## ordered Hf0.5Zr0.5Cu2Al [P-6m2, no. 187]
DFT (r2SCAN) results
CIE L*: 77
a*: -2
b* (CIELAB color): 1
CIELAB chroma C*: 2